DFT results

[rev-vdW-DF2//r²SCAN+rVV10] YF3(010), reaction Y* + 3 F* + 2 HCl(g) → Y vacancy + YFCl2(g) + 2 HF(g) at a top Y atom (originally bonded to 8 F), 1.66 nm² cell (remark: r2SCAN+rVV10 missed its lab check on which materials etch): overall reaction energy per atom removed = 5.77 eV
[HSE06-D3(BJ)//r²SCAN+rVV10] fluorinated rutile SnO2(110) slab with 9.3 surface F per nm², reaction Sn* + 4 F* + 4 Sn(acac)2(g) → Sn vacancy + Sn(acac)4(g) + 4 SnF(acac)(g) at a top Sn atom (originally bonded to 5 O and 1 F), 1.29 nm² supercell (remark: r2SCAN+rVV10 missed its lab check on which materials etch; sensitive to the slab's thickness): overall reaction energy per atom removed = 5.30 eV
[RPBE//r²SCAN+rVV10] amorphous AlOF, reaction Al* + 3 F* + 3 HI(g) → Al vacancy + AlI3(g) + 3 HF(g) at a top Al atom (originally bonded to 4 F and 2 O), rebuilt surface, 1.39 nm² simulation cell (remark: r2SCAN+rVV10 missed its lab check on which materials etch; one site of one small amorphous model): overall reaction energy per atom removed = 3.87 eV
[HSE06-D3(BJ)//r²SCAN+rVV10] fluorinated (10-10) facet of wurtzite-phase ZnO carrying 11.9 F per square nanometre, reaction Zn* + 2 F* + 2 SiH4(g) → Zn vacancy + ZnH2(g) + 2 SiH3F(g) at a top Zn atom (originally bonded to 4 F and 1 O), 1.34 nm² supercell (remark: r2SCAN+rVV10 missed its lab check on which materials etch; the surface is metastable, as it has a lower form): overall reaction energy per atom removed = 1.38 eV
[HSE06-D3(BJ)//r²SCAN+rVV10] solid CuCl2 (C2/m), etch reaction CuCl2(s) + HBr(g) → CuClBr(g) + HCl(g) (remark: only r2SCAN+rVV10 has a lab check's verdict): overall reaction energy per atom removed = 1.89 eV
[RPBE//r²SCAN+rVV10] α-AlF3(01-12) with one extra AlF3 formula unit, reaction Al* + 3 F* + 2 HBr(g) → AlFBr2(g) + 2 HF(g) at the added Al atom (originally bonded to 5 F), 1.92 nm² supercell (remark: r2SCAN+rVV10 missed its lab check on which materials etch): overall reaction energy per atom removed = 2.20 eV
[ωB97M-V//r²SCAN+rVV10] fluorine-passivated α-Al2O3(0001) with 15.3 fluorine atoms per nm², reaction Al* + 3 F* + 3 CH4(g) → Al vacancy + Al(CH3)3(g) + 3 HF(g) at a top Al atom (originally bonded to 3 O and 3 F), 1.37 nm² supercell (remark: r2SCAN+rVV10 missed its lab check on which materials etch): overall reaction energy per atom removed = 10.45 eV
[HSE06-D3(BJ)//r²SCAN+rVV10] a-HfO2 with an areal fluorine density of 6.7×10¹⁴ cm⁻², reaction Hf* + 4 F* + 4 SiI4(g) → Hf vacancy + HfI4(g) + 4 SiFI3(g) at a top Hf atom (originally bonded to 5 F and 1 O), 1.19 nm² supercell (remark: r2SCAN+rVV10 missed its lab check on which materials etch; one patch of a glass that a learned potential made; the surface is metastable, as it has a lower form): overall reaction energy per atom removed = 3.31 eV
[ωB97M-V//r²SCAN+rVV10] fluorinated (111)-oriented slab of bixbyite In2O3 with 3.4 × 10¹⁴ fluorine atoms per cm², reaction In* + 3 F* + 2 H(Me2amd)(g) → In vacancy + InF(Me2amd)2(g) + 2 HF(g) (Me2amd = N,N'-dimethylacetamidinate) at a top In atom (originally bonded to 3 O and 3 F), 1.78 nm² supercell (remark: r2SCAN+rVV10 missed its lab check on which materials etch): overall reaction energy per atom removed = 5.85 eV
[r²SCAN+rVV10] LaF3(0001), reaction La* + 3 F* + 3 SiCl4(g) → La vacancy + LaCl3(g) + 3 SiFCl3(g) at a top La atom (originally bonded to 9 F), 1.33 nm² supercell (remark: this method missed its lab check on which materials etch): overall reaction energy per atom removed = 4.83 eV
[ωB97M-V//r²SCAN+rVV10] ZnF2(110), reaction Zn* + 2 F* + Si(CH3)3(OCH3)(g) → Zn vacancy + ZnF(OCH3)(g) + SiF(CH3)3(g) at a top Zn atom (originally bonded to 5 F), 1.65 nm² supercell (remark: r2SCAN+rVV10 missed its lab check on which materials etch): overall reaction energy per atom removed = 3.73 eV
[HSE06-D3(BJ)//r²SCAN+rVV10] solid HfF4 (C2/c), etch reaction HfF4(s) + 3 Hacac(g) → HfF(acac)3(g) + 3 HF(g) (remark: only r2SCAN+rVV10 has a lab check's verdict): overall reaction energy per atom removed = 2.14 eV
[rev-vdW-DF2//r²SCAN+rVV10] β-ZrF4(100) with one added ZrF4 unit, reaction Zr* + 4 F* + Si(CH3)3(OCH3)(g) → ZrF3(OCH3)(g) + SiF(CH3)3(g) at the added Zr atom (originally bonded to 6 F), 1.54 nm² cell (remark: r2SCAN+rVV10 missed its lab check on which materials etch): overall reaction energy per atom removed = 1.18 eV
[rev-vdW-DF2//r²SCAN+rVV10] solid NiCl2 (R-3m), etch reaction NiCl2(s) + CH3OH(g) → NiCl(OCH3)(g) + HCl(g) (remark: only r2SCAN+rVV10 has a lab check's verdict): overall reaction energy per atom removed = 2.46 eV
[RPBE//r²SCAN+rVV10] amorphous HfF4, reaction Hf* + 4 F* + HI(g) → Hf vacancy + HfF3I(g) + HF(g) at a top Hf atom (originally bonded to 6 F), 1.39 nm² cell (remark: r2SCAN+rVV10 missed its lab check on which materials etch; one site of one small amorphous model): overall reaction energy per atom removed = 1.06 eV
[RPBE//r²SCAN+rVV10] bulk NiO (Fm-3m), etch reaction NiO(s) + 2 CH3OH(g) → Ni(OCH3)2(g) + H2O(g) (remark: only r2SCAN+rVV10 has a lab check's verdict): overall reaction energy per atom removed = 0.89 eV
[r²SCAN+rVV10] LiF(100), reaction Li* + F* + pyridine(g) → Li vacancy + LiF(py)(g) (py = pyridine) at a top Li atom (originally bonded to 5 F), 1.18 nm² supercell (remark: not checked against measurements): overall reaction energy per atom removed = 3.21 eV
[ωB97M-V//r²SCAN+rVV10] solid CoCl2 (R-3m), etch reaction CoCl2(s) + Hhfac(g) → CoCl(hfac)(g) + HCl(g) (remark: only r2SCAN+rVV10 has a lab check's verdict): overall reaction energy per atom removed = 2.09 eV
[HSE06-D3(BJ)//r²SCAN+rVV10] fluorinated monoclinic ZrO2(-111) surface at a F coverage of 18.0 nm⁻², reaction Zr* + 4 F* + 3 Si(CH3)3(OCH3)(g) → Zr vacancy + ZrF(OCH3)3(g) + 3 SiF(CH3)3(g) at a top Zr atom (originally bonded to already come out onto the surface, 6.4 Å from its site, and has 6 F), rebuilt surface, 1.33 nm² simulation cell (remark: r2SCAN+rVV10 missed its lab check on which materials etch; the surface has many rebuilt forms, and lower ones may exist; the surface is metastable, as it has a lower form): overall reaction energy per atom removed = 2.14 eV
[RPBE//r²SCAN+rVV10] MgF2(110), reaction Mg* + 2 F* + 2 PMe3(g) → Mg vacancy + MgF2(PMe3)2(g) at a top Mg atom (originally bonded to 5 F), 1.58 nm² supercell (remark: not checked against measurements): overall reaction energy per atom removed = 3.03 eV
[rev-vdW-DF2//r²SCAN+rVV10] SnF4(001), reaction Sn* + 4 F* + 4 SiCl4(g) → Sn vacancy + SnCl4(g) + 4 SiFCl3(g) at a top Sn atom (originally bonded to 6 F), 1.65 nm² supercell (remark: r2SCAN+rVV10 missed its lab check on which materials etch): overall reaction energy per atom removed = -0.12 eV
[ωB97M-V//r²SCAN+rVV10] ScF3(100) surface at its five-coordinated site, reaction Sc* + 3 F* + Si(CH3)3(OCH3)(g) → Sc vacancy + ScF2(OCH3)(g) + SiF(CH3)3(g) at a top Sc atom (originally bonded to 5 F), 1.62 nm² supercell (remark: r2SCAN+rVV10 missed its lab check on which materials etch; the vacancy's form may be peculiar to r2SCAN+rVV10): overall reaction energy per atom removed = 5.42 eV
[rev-vdW-DF2//r²SCAN+rVV10] solid CuO (P21/c), etch reaction CuO(s) + 2 Hhfac(g) → Cu(hfac)2(g) + H2O(g) (remark: only r2SCAN+rVV10 has a lab check's verdict; r2SCAN+rVV10 distorts this crystal's cell): overall reaction energy per atom removed = -0.02 eV
[r²SCAN+rVV10] fluorinated β-Ga2O3(010), with 11.6 F per nm², reaction Ga* + 3 F* + 3 Sn(acac)2(g) → Ga vacancy + Ga(acac)3(g) + 3 SnF(acac)(g) at a top Ga atom (originally bonded to 3 F and 2 O), 1.37 nm² cell (remark: this method missed its lab check on which materials etch; the surface is metastable, as it has a lower form): overall reaction energy per atom removed = 3.01 eV